a 5-layer stack of BN in Ab Ba Ac Ba Ab stacking (sites lettered from the bottom, anions in capitals) was studied in HSE06 on r2SCAN+rVV10 geometries (remark: not checked against measurements), where its calculated electronic band gap equals 5.64 eV.
polar orthorhombic HfO2 (space group Pca2_1) with 3.12% of the cations replaced by Lu and 3.12% by Ta (fully relaxed, single Hf30LuTaO64 SQS) was studied in GGA-PBEsol (remark: not checked against measurements), where its calculated electronic band gap (counting any defect levels) equals 3.71 eV.
Within GGA-PBEsol, the 4-formula-unit perovskite SrTiO3 cell containing 1 Mg and 2 Nb in place of Ti atoms (most favorable arrangement found, P1 symmetry, no external stress) (remark: not checked against measurements) is found to have a calculated electronic band gap of 1.95 eV.
Within HSE06 on r2SCAN+rVV10 geometries, ZrO2:Gd,Ga (antipolar Pbca, Gd = 6.25% of cations, Ga = 6.25% of cations, compensating V_O = 3.12% of O sites) (fully relaxed, single Zr28Gd2Ga2O62 SQS) (remark: not checked against measurements; 4f levels left out) is found to have a calculated electronic band gap (counting any defect levels) of 5.21 eV.
tetragonal Hf0.5Zr0.5O2 in P42/nmc with Al at 6.25% and Ge at 3.12% of the cation sites and O vacancies at 1.56% of the O sites for charge neutrality (fully relaxed, single Zr15Hf14Al2GeO63 SQS) was studied in HSE06 on r2SCAN+rVV10 geometries (remark: not checked against measurements; the tetragonal cell is distorted, and is tetragonal only on average), where its calculated electronic band gap (counting any defect levels) equals 5.58 eV.
layered hexagonal GaN co-doped with 16.7 cat% Zn and 16.7 cat% Zr, held flat (fully relaxed, single Ga32Zn8Zr8N48 SQS) was studied in r²SCAN (remark: the same calculation in HSE06 missed its lab check), where its calculated electronic band gap (counting any defect levels) equals 1.47 eV.
TiO2:Al (rutile, 2 Al_Ti + 1 V_O in 8 f.u.) (lowest arrangement found, (110) film strained 50% of the way to the lattice of SnO2, space group P1) was studied in DD-PBE0 on r2SCAN+rVV10 geometries (remark: not checked against measurements), where its calculated electronic band gap equals 3.80 eV.
Within GGA-PBEsol, monoclinic (P21/c) Hf0.75Zr0.25O2 with Sr on 6.25% of the cation sites and compensating vacancies on 3.12% of the O sites (stress-free, one quasi-random Hf23Zr7Sr2O62 cell) (remark: not checked against measurements) is found to have a calculated electronic band gap (counting any defect levels) of 3.70 eV.